Calculated properties

We ran r2SCAN+rVV10 on O2 Pb1 S1 Sn1 (P4/mmm, tetragonal) (at p = 3 GPa) and found that its mean density of states in a window of roughly ±0.2 eV centred on E$_F$ is 0.015 states/eV per atom. We ran WC on a sheet of Nb3SnSe2S6 (+6% biaxial strain in its plane) and found that its mean density of states in a window of roughly ±0.2 eV centred on E$_F$ is 0.392 states/eV per atom. We ran DFT-r2SCAN on hexagonal close-packed zirconium (+1% uniaxial strain parallel to [0001]) and found that its mean density of states in a window of roughly ±0.2 eV centred on E$_F$ is 0.860 states/eV per atom, its mean Fermi speed is 3.361 10⁵ m/s, its elastic strain energy is 0.938 meV per atom and its σ (uniaxial, tension positive) is 1.257 GPa. We ran DFT (LDA) on As1 Cu1 F4 (Cmmm, orthorhombic) (at p = 12 GPa) and found that its mean density of states in a window of roughly ±0.2 eV centred on E$_F$ is 0.517 states/eV per atom and its largest on-site spin moment is 0.000 μ_B.